DFT results

Crystal; Case; Method; Remark; in-plane normal stress of the equally strained bulk along the 7.45 Å lattice vector (positive in tension) [GPa]; in-plane σ_bulk perpendicular to the 7.45 Å cell edge at the same strain (σ > 0 in tension) [GPa]; σ12 magnitude for bulk material strained to match the film (axis 1 along the 7.45 Å cell edge, axis 2 in-plane) [GPa]; in-plane surface stress τ in the direction of the 7.45 Å cell vector (positive in tension) [N/m]; Diagonal component of the surface stress tensor perpendicular to the 7.45 Å lattice vector (tension taken as positive) [N/m]; Absolute off-diagonal component of the surface stress tensor, with one axis along the 7.45 Å cell edge [N/m]
substrate-free ultrathin HfO2 film (polar orthorhombic Pmn21 parent phase, (110) orientation, 5 cation layers); indices based on a 3.4 × 5.1 × 3.8 Å unit cell, +3% in-plane biaxial strain, no adsorbates; r2SCAN+rVV10; not checked against measurements; 10.89; 10.06; 0.82; 2.23; 1.47; 0.78